Simulation summary

manganese iridium bromide MnIrBr₆ (C2/m, monoclinic), (110) face by DFT-r2SCAN → surface energy 0.03 J m-2
Li-Co-In compound Li₂CoIn₈ (P4/mmm, tetragonal) by DFT-r2SCAN → cell volume per atom 21.8 Å³/atom
SiTeS (P-1) by DFT-HSE06 → calculated minimum direct band gap 2.49 eV
ScCuSi (Pnma) by DFT-r2SCAN → shear modulus G 68 GPa, E-modulus 172 GPa
potassium protactinium oxide K₃PaO₄ (Cmmm, orthorhombic) by DFT-HSE06 → cell volume per atom 18.3 Å³/atom
arsenic (As) (R3̄m, rhombohedral), gap: own, wavelength: 248, period: 100, width: 30, height: 150 by r2SCAN, with independent particles → refractive index n of the film at 248 nm 2.39, extinction coefficient k of the film at 248 nm 2.30
titanium(III) nitride (TiN), compare: elements by RPBE → DFT-RPBE band gap energy E_g 0.00 eV [experimental value: band gap = 0 eV (rock-salt (B1), a metal, no gap)]
Ba3Sn2O7 (I4/mmm), gap: own, wavelength: 589, thickness: 500 by r2SCAN with independent particles and r2SCANh's gap, where absorption reaches 1 per μm (remark: by direct transitions alone, 0.37 eV above the indirect gap) → optical absorption edge taken at α = 1 μm⁻¹ 3.92 eV
BiZrO4 (P-1) by BSE on r2SCAN → O K-edge linear dichroism 4.02 Mb, BSE core-exciton binding energy of the first O K-edge peak 1.0 eV
Al2AsP (P-4m2) by DFT-HSE06 → frequency of the most intense IR-active phonon with the HSE06 hybrid functional 422 1/cm, HSE06 integrated intensity of the strongest infrared band 972 km/mol per formula unit, HSE06 total integrated infrared absorption intensity per unit volume 20.11 km/mol per Å³, strongest IR line intensity normalized to the sum of all IR intensities, calculated with HSE06 56 %, highest Γ-point phonon frequency without LO–TO splitting (HSE06) 422 1/cm
zinc cobalt oxide Zn₄CoO₅ (P3m1, trigonal) by r2SCAN+U → maximum local magnetic moment 2.46 μB, magnetization 0.00 T, energy by which FM order is favored over the best competing order -46 meV per magnetic atom
scandium iridium oxide Sc₆IrO₁₂ (R3̄, rhombohedral) by DFT-r2SCAN → net spin moment 0.00 Bohr magnetons per atom